DFT results

DFT-PBEsol run on ordered Zr0.8Hf0.2O2 (Immm, no. 71) finished: electron effective mass m* = 0.79 m0
DFT-PBE run on BeZnSeTe (P3m1, no. 156) finished: electron effective mass m* = 0.20 m0
DFT-PBEsol run on CsGeI3 (P4/mbm) finished: electron effective mass m* = 0.11 m0
DFT-PBEsol run on YCuSe2 (P2_1/c, no. 14) finished: electron effective mass m* = 0.22 m0
vdW-DF run on HfZr3S8 (P-4m2) finished: electron effective mass m* = 0.23 m0
r2SCAN+rVV10 run on Pb2CuTeO6 (I4/m), -1% biaxial strain in the (001) plane finished: electron effective mass m* = 1.66 m0
DFT (LDA) run on Na2ZnS2 (Ibam, no. 72) finished: electron effective mass m* = 0.23 m0
DFT-PBE run on In5AlP6 (P-4m2), +2.4% uniaxial strain along [001], other dimensions held finished: electron effective mass m* = 0.06 m0
DFT (LDA) run on W3MoSe8 (Imm2), +1% biaxial strain in the (001) plane (remark: doubtful) finished: electron effective mass m* = 0.52 m0
DFT-PBEsol run on ordered Hf0.75Zr0.25O2 (Pmm2, no. 25), +0.5% uniaxial strain along [001] finished: electron effective mass m* = 0.95 m0
optB88-vdW run on In2Al3P2As3 (R3m, no. 160) finished: electron effective mass m* = 0.07 m0
DFT (LDA) run on GeF2 (Pnma) finished: electron effective mass m* = 0.99 m0
DFT-r2SCAN run on Li2GeMoO6 (R-3, no. 148), at 8 GPa (remark: doubtful) finished: electron effective mass m* = 1.58 m0
PBE+D3(BJ) run on HfF2I2 (Cmmm, no. 65), at 1 GPa (remark: doubtful) finished: electron effective mass m* = 1.13 m0
DFT-PBE run on Ca2ZrTiO6 (R3m) finished: electron effective mass m* = 1.13 m0
DFT-PBEsol run on InGa4As5 (I-4) (remark: doubtful: the gap is so narrow that the bands may be inverted) finished: electron effective mass m* = 0.01 m0
AM05 run on ZnSn5O6 (P4mm, no. 99) finished: electron effective mass m* = 0.35 m0
DFT-PBE run on Li16Sb2N8O (R-3, no. 148), at 9 GPa finished: electron effective mass m* = 0.50 m0
optB88-vdW run on Rb5Cl3Br2 (Immm), +0.5% biaxial strain in the (001) plane finished: electron effective mass m* = 0.39 m0
DFT (LDA) run on Cs3CdBr5 (I4/mcm), on the lattice of Cs3ZnBr5 finished: electron effective mass m* = 0.41 m0
DFT-PBE run on AgHgAsS3 (Cc) finished: electron effective mass m* = 0.54 m0
PBE+D3(BJ) run on ordered Cd0.5Zn0.5Te (P-4m2, no. 115), -2.4% biaxial strain in the (110) plane finished: electron effective mass m* = 0.08 m0
DFT-PBE run on Ba2BiTaO6 (I4/m, no. 87) finished: electron effective mass m* = 0.55 m0
DFT-PBEsol run on MgCd2ZnTe4 (Pm, no. 6), at 4.5 GPa finished: electron effective mass m* = 0.11 m0
DFT-PBE run on HfTiO4 (P21/c), +4.5% shear strain between [001] and [010] finished: electron effective mass m* = 1.06 m0
DFT (LDA) run on GaS (P6_3mc, no. 186), +2.25% shear strain between [1-100] and [11-20] (remark: doubtful) finished: electron effective mass m* = 0.42 m0
rev-vdW-DF2 run on Sc2AlGaO6 (R-3), at 15 GPa finished: electron effective mass m* = 2.24 m0
r2SCAN+D3(BJ) run on KBiO2 (R-3m, no. 166), at 2.5 GPa finished: electron effective mass m* = 0.36 m0
GLLB-SC run on In2AlP3 (P3m1, no. 156), +1.6% uniaxial strain along [0001] finished: electron effective mass m* = 0.12 m0
DFT-r2SCAN run on Zn2SnGeO6 (R3, no. 146), -1.5% biaxial strain in the (0001) plane finished: electron effective mass m* = 0.22 m0
SCAN run on Ba3HfZr2O9 (Amm2, no. 38), on the lattice of Ba3HfTi2O9 finished: electron effective mass m* = 0.49 m0
DFT (LDA) run on ordered Ge0.6Si0.4 (R3m, no. 160) finished: electron effective mass m* = 0.05 m0